crystal	case	functional	remark	result
non-crystalline tantalum-oxygen (28.6 at.% Ta and 71.4 at.% O)	Ag_i center, site average	DFT-HSE06	this method missed its lab check; a learned potential made the glass; often inside a band	vertical (Franck–Condon) +1 → +2 transition level above the VBM -0.09 eV; E_CBM − ε_vert(+1→+2) 4.97 eV
non-crystalline Si3N4	Ru_Si center, site average	DFT-HSE06	this method missed its lab check in oxides; a learned potential made the glass; only 3 of 6 sites gave a value	vertical (Franck–Condon) +2 → +1 transition level above the VBM 0.79 eV; E_CBM − ε_vert(+2→+1) 3.37 eV